Formula  Space group  Case  Functional  Result
Ge₈S₃Se₄Te  P4/mmm  -  PET-OMat-S (machine-learned potential)  E_f -0.16 eV atom⁻¹
GaScAl2N4  I-4m2  -  PET-OMAD-S (machine-learned potential)  V/N 9.4 Å^3/atom
In2GaAlN4  Amm2  +1% uniaxial strain along [100]  HSE06  computed E_gap 1.87 eV
Te₂As₂Se  R3̄m  -  PET-MAD-S 1.6+D3(BJ) (machine-learned potential)  V/N 26.6 Å^3/atom